DFT results

Task: estimate the LAK on r2SCAN geometries result for an In atom (bonded to 6 O; 3.66 Å from the defect) at an O vacancy holding one H (charge -1; as H on metal; the missing O was bonded to 1 In, 2 Ga and 1 Zn; nearest metals Ga at 1.8 Å, Ga at 2.1 Å, In at 2.3 Å, Zn at 2.4 Å and In at 3.7 Å) in amorphous InGaZnO₄ (remark: such values missed their lab check, which had only other elements; a learned potential made the glass; metals trap two of the electrons, and in HSE06 such forms are almost never as stable as charge +1; the sign means little, as η is near 1).
Answer: ¹¹⁵In nuclear quadrupole coupling constant (C_Q) 214 MHz